Computed values

According to r2SCAN, the (150) surface of Y2NiIn2Sn4 (Cmmm) (no spin) has an E_surf of 0.9 J m-2.
According to r2SCAN, the (100) surface of Ti3SnC4 (Pm-3m) has an E_surf of 1.3 J m-2.